[r2SCAN+rVV10] a shorted capacitor of wurtzite Al0.67Sc0.33N (0001) between Pt(111) electrodes, 8 cation planes thick, ordered alloy with zigzag chains of the rarer cation, fcc Pt strained to fit the film, abrupt single-domain model, polarized from bottom to top, with one added H atom in the bottom electrode, one per 55 Å², neutral cell (remark: not checked against measurements): incorporation energy of the added H relative to H₂ at 0 K, uncorrected = 0.26 eV, defect-to-bottom-electrode electron transfer (Bader, electrode atoms only) = -0.04, electrons transferred from defect to top-electrode atoms (Bader) = -0.01, Bader charge of the added H = -0.07 e, depth of the added H past the electrode's first metal plane = 1.57 Å
[PW6B95-D3(BJ)//ωB97X-D3(BJ)] gas-phase protolysis Ti(N(CH3)2)2Cl2 + HI → Ti(N(CH3)2)2ClI + HCl (remark: the same calculation in ωB97M-V missed its lab check on transition metals' reaction enthalpies): H(products) − H(reactants) at 298 K = 4.9 kJ/mol
[HSE06 ΔSCF on r2SCAN+rVV10 geometries] Si(100)-(2×1), with one NH2 and one H on each dimer, and every NH2 on the same side of the row, Cl atom (bonded to Si; one of 6 alike) of intact adsorbed Si2Cl6, coverage 0.85 per nm² (remark: not checked against measurements): Cl 2p3/2 binding energy minus that of Cl bonded to Si in gaseous Si₂Cl₆ = -2.96 eV
[ωB97X-D3(BJ)] the gas-phase ligand exchange RhF6 + BCl3 → RhClF5 + BCl2F: bond length r(Rh–F) (reactant 1, reacting bond) = 1.81 angstrom, Mayer bond order of the reacting Rh-F bond in the first reactant = 0.90, net charge on the Rh atom in reactant 1 by Hirshfeld partitioning = 1.05 e, internuclear distance of the reacting B–Cl bond in the second reactant = 1.74 angstrom, BO_Mayer(B–Cl) of the reacting bond in reactant 2 = 1.33, Hirshfeld partial charge on the B atom of the second reactant = 0.16 e
[HISS] Si dangling bond (backed by three O) with Sb in place of the Si near the interface of SiO2 on Si0.5Ge0.5(001) strained to Si, a-SiO₂ side of interface 2, d = 3.2 Å (remark: one site in one model; shallow levels aren't counted): stable charge state across the Si₀.₅Ge₀.₅ band gap = 0.00 e
[HSE] diamond (carbon), Al-vacancy complex (Al_C–Va_C), overall spin moment 1 μB when the defect charge is 0, 2 μB when it is -1 (remark: such values missed their lab check): E(q = 0, Req of q = -1) − E(q = 0, Req of q = 0) = 0.13 eV, Huang–Rhys S of the final charge state 0 after a vertical transition at the geometry of charge state -1 = 1.8, energy of the effective phonon mode at charge 0, 1D configuration coordinate for the 0/-1 transition = 71 meV, E(q = -1, Req of q = 0) − E(q = -1, Req of q = -1) = 0.13 eV, Huang–Rhys S of the final charge state -1 after a vertical transition at the geometry of charge state 0 = 1.9, energy of the effective phonon mode at charge -1, 1D configuration coordinate for the 0/-1 transition = 68 meV
[r2SCAN ΔSCF on r2SCAN+rVV10 geometries] (101) facet of SiO₂ in the α-cristobalite phase capped with 4.9 F per nm², C atom (bonded to 2 H, N and C; C-N 1.49 Å, C-C 1.52 Å) of intact adsorbed Hf(NEtMe)4, coverage 0.61 × 10¹⁴ cm⁻² (remark: its lab check passed, but had no case like this): BE(C 1s) relative to E_vac of the surface prior to adsorption (single-line experimental calibration) = 291.88 eV
[rev-vdW-DF2//r2SCAN+rVV10] β-Si₃N₄(0001) passivated by 6.0 NH₂ and 6.0 NH per nm², etch step (*N)2(*NH)Si(NH2) + HF(g) + HF(g) → (*N)(*NH)SiF(NH2) + *NH + HF(g) (HF breaking the Si-N back bond (to *N), with a second HF as the proton's relay), simulation cell with a 1.50 nm² cross-section parallel to the surface (remark: r2SCAN+rVV10 missed its lab check on barriers; a higher saddle may lie on the way; the saddle covers only a later part of the step): activation energy from the adsorbed state = 1.95 eV, energy of the TS referenced to the separated reactants = 0.46 eV
[r2SCAN+rVV10//rev-vdW-DF2] the reaction Cu(hfac)2(g) + 7/3 Al(CH3)3(g) → CuAl2(s) + 1/3 Al(hfac)(CH3)2(g) + CF2CCHCCF(g) + 19/3 CH3F(g) + 10/3 CO(g) + 2/3 HF(g), hfac: hexafluoroacetylacetonate (remark: this method missed its lab check, putting depositions too far uphill): electronic contribution to the reaction energy = 7.54 eV, ΔrG at 200 °C, pi = 1 bar for every gas = 1.30 eV, ΔrG at 300 °C, pi = 1 bar for every gas = 0.05 eV, ΔrG at 400 °C, pi = 1 bar for every gas = -1.16 eV
[r²SCAN] aluminum arsenide, Zn-vacancy pair (Zn_Al–Va_Al), at the global minimum of its migration energy profile (remark: the pair may not be bound; a rival form or path lies close; not checked against measurements): lowest diagonal component of the elastic dipole tensor in its principal axes, for charge state -4 and a Fermi level at the valence band edge (positive if it swells the crystal) = -3.0 eV, P2 (principal elastic dipole components ordered P1 ≤ P2 ≤ P3, positive = expansive), q = -4, EF = E_VBM = -2.8 eV, largest principal value of the elastic dipole tensor in charge state -4 with the Fermi level at the VBM (positive for lattice expansion) = -2.5 eV
[HSE06 ΔSCF on r2SCAN geometries] amorphous InGaZnO_x (In/Ga/Zn molar ratio 3/2/1), Ga atom (neighbours O at 1.83, 1.85 and 1.91 Å; H at 1.59 Å; nearest metal Zn at 3.08 Å; 1.59 Å from the defect) at interstitial H (charge -1; as H on metal; nearest metals Ga at 1.6 Å, In at 2.3 Å, Zn at 2.7 Å, In at 2.8 Å and In at 3.3 Å) (remark: not checked against measurements; a learned potential made the glass; usually not the lowest form at this charge; without the cell's charged background, about 0.2 eV higher per unit of positive charge): Ga 2p core-level binding energy shift relative to the Ga average in the defect-free film = -0.18 eV
[RPBE on r2SCAN geometries] hafnium diboride (space group P6/mmm, No. 191), Taᵢ migration (remark: not checked against measurements; a lower path may be missing): activation energy for migration within the (001) plane = 1.68 eV, upper bound on the migration barrier for three-dimensional diffusion = 2.47 eV, activation energy for migration as a true interstitial, with no stop on a host atom's site = 2.47 eV
[r2SCAN+rVV10] amorphous Si₂₈B₆P₄O₇₅ (BPSG, 3 B : 2 P : 14 Si), reaction P-O + CH3OH → P-OCH3 + H-O of one molecule with one P-O bond, at one 1.57 Å bond picked as typical, with the attacked P bonded to 4 O, and the leaving O to 1 P and 1 Si at an angle of 123° to the bond, before the molecule comes (remark: the glass is a bond-switching model): Bader effective charge of the P being attacked = 3.77 e, Bader charge of the leaving oxygen = -1.59 e
[HSE06-D3(BJ)//r2SCAN+rVV10] H-terminated Ge(111) (one H per surface Ge atom), etch step (*Ge)GeH3 + H2O(g) → *GeH + GeH3(OH)(g) (H2O breaking the last Ge-Ge back bond), computational cell spanning 1.25 nm² in the surface plane (remark: its k-points omit Γ, so the gap may be too wide): calculated gap between the highest occupied and lowest unoccupied levels of the thin slab before reaction, including surface states = 1.82 eV, E_HOMO (slab, before reaction, vs. vacuum) = -4.85 eV, E_LUMO − E_vac of the slab before reaction = -3.04 eV, calculated transition-state bandgap of the thin slab with surface states = 1.77 eV, calculated thin-slab E_gap incl. surface states after reaction and desorption of any volatile product = 1.82 eV, top of the slab's occupied states relative to vacuum at the end of the step, with any evolved gas removed = -4.87 eV
[a collision-limit estimate on CCSD(T)//PBE0-D3(BJ)] gas-phase reaction InCl3(py) → InCl3 + pyridine, py: pyridine (remark: not checked against measurements): log10 of the upper-bound first-order rate constant (s⁻¹) in the high-pressure limit at 200 °C = 2.9
[r²SCAN] Σ5 (310)[001] symmetric tilt coincidence-site-lattice boundary in CsCl-type IrAl with Sn occupying the Al site, solute concentration at the boundary of 1 atom/0.85 nm² (remark: not checked against measurements): energy change on moving the solute from a substitutional site in bulk IrAl to the most stable segregation site = -2.02 eV
[PBEsol ΔSCF on r2SCAN+rVV10 geometries] bare, distorted (100) surface of cubic TaN, C atom (bonded to 3 C) of intact adsorbed Pt(MeCp)Me3, coverage 0.65 × 10¹⁴ cm⁻² (remark: its lab check passed, but had no case like this; the thin slab distorts; the surface is metastable, as it has a lower form; partly dissociated, with a bond stretched by over 18%; the slab is probably too thin, so it may be 0.4 eV off): C 1s BE (vs. EF, one-point calibration to experiment) = 284.63 eV
[B3LYP-D4/C-PCM] first intermediate of Ga–O bond scission in Ga(OH)₂(H₂O)-OGa(OH)₂(H₂O) (Ga₂O₃ cluster model) by aqueous HF₂⁻, 3 further explicit waters, etchant at 1 mol/L, a path on which the metal first binds the new group; at this point: with the bond whole and a new group other than water on the metal: angle of the new bond relative to the bond to the leaving group = 117 °
[HSE06 on r2SCAN geometries] Ga-Zn-O in the amorphous phase (Ga:Zn at. ratio 1:1), Zn atom (bonded to 4 O; 2.80 Å from the defect) at interstitial H (charge +1; as a hydroxyl; nearest metals Ga at 2.4 Å, Zn at 2.7 Å, Ga at 2.8 Å, Zn at 2.8 Å and Ga at 3.4 Å) (remark: such values missed their lab check; a learned potential made the glass): ⁶⁷Zn quadrupolar coupling constant C_Q = -14.3 MHz
[r²SCAN] Mg at the coincidence interface of Ir(111) with Al-terminated α-Al2O3(0001), most stable site, one solute atom per 0.77 nm², matched at 3:1 surface cells, rotated by 30°, Al2O3 strained by -1.1% and -1.1% (remark: an idealized interface, with no sites tried inside the Al2O3): closest Mg-Ir separation at the solute atom = 2.67 angstrom, Bader charge of the magnesium solute = 1.65 e, Mg solute Voronoi volume = 14.0 Å^3
[r2SCAN+rVV10] Sc-doped polar orthorhombic Hf₀.₇₅Zr₀.₂₅O₂ (Pca2₁) with Sc on 6.25% of cation sites and charge-compensating vacancies on 1.56% of O sites, unstressed, one Hf₂₃Zr₇Sc₂O₆₃ SQS, uniform polarization inversion, polar → tetragonal → reversed polar (remark: this method missed its lab check; real films switch at far lower fields): intrinsic coercive field for forward switching, from the steepest slope of the energy path = 13.5 MV/cm, backward-switching intrinsic Ec, from the steepest gradient of the energy–polarization path = 13.2 MV/cm
[r2SCAN on r2SCAN+rVV10 geometries] amorphous InGaZnO₄ network, reaction In-O + NH3 → In-NH2 + H-O of one molecule with one In-O bond, at one 2.27 Å bond picked for a low product, with the attacked In bonded to 5 O, and the leaving O to 1 Ga, 2 Zn and 1 In at angles of 90°, 95° and 118° to the bond (remark: barely checked against measurements; a learned potential made the glass; other bonds change too; probably about 0.2 eV too low, to judge by coupled cluster on molecules; the search is unsure in glasses with a metal; includes the molecule's move from another atom, where it may react more easily; the attacked bond doesn't fully break): Ea (from the molecule's lowest state next to the bond) = 1.93 eV
[r2SCAN ΔSCF on HSE06 geometries] o-HfO₂(100) on a-SiO₂, Hf atom (bonded to 1 H at 1.95 Å and 7 O at 2.02 to 2.35 Å; bonded to the added H; 1.0 Å into the orthorhombic HfO2 from the interface) at interstitial H (charge -1; 1.1 Å into the orthorhombic HfO2 from the interface) in a stack (remark: atoms' shifts narrowly missed their lab check; one small model of the interface; the frozen core made Hf's shifts 21% too large in test molecules): chemical shift of the Hf 4f line relative to its mean in defect-free orthorhombic HfO₂ = -0.57 eV
[HSE] α-alumina, Ga-Cu pair (Ga_Al–Cuᵢ), charge 0, spin 1/2, about C3 symmetry, nucleus: Ga with 3 O at 1.91 to 1.92 Å and 1 Cu at 2.10 Å, part of the defect and with the most spin (remark: this charge is never the stable one; the isotropic part lacks core polarization): ⁶⁹Ga A-tensor eigenvalue of least magnitude = 5800 MHz, middle principal value of A(⁶⁹Ga) by magnitude = 5800 MHz, largest-magnitude principal value of the ⁶⁹Ga hyperfine tensor = 5955 MHz